| Formula | Case | Theory | Remark | Result |
|---|---|---|---|---|
| cubic LaPd3(100)/rhombohedral KSmS2(10-14) interface | - | r2SCAN+rVV10 with HSE06 band edges | this method failed a lab check: a barrier's change between two metals on one substrate; 4f levels left out | Schottky barrier Φn 1.30 eV; Schottky barrier Φp 1.79 eV |
| C_Si substitutional impurity at the ScSi(010)∥Si(001) interface | 1.69×10¹⁴ atoms/cm² | r²SCAN | another sort of site lies lower; the Fermi level reaches a band edge; a lone dopant may differ; an idealized interface; this method failed its lab check | Schottky barrier height for electrons 0.20 eV; Schottky barrier height to p-type material, φBp 0.58 eV |
| 1L SnSe2/Rh(111) | - | r2SCAN+rVV10 with HSE06 band edges | the sheet didn't stay whole; this method failed a lab check: a barrier's change between two contacts, against spectra | Schottky barrier Φn 0.079 eV; Schottky barrier Φp 1.356 eV |
| tetragonal Zr2Si(211)/h-YInO3(11-20) interface | - | r2SCAN+rVV10 with HSE06 band edges | this method failed a lab check: a barrier's change between two metals on one substrate | Schottky barrier Φn 0.16 eV; Schottky barrier Φp 3.41 eV |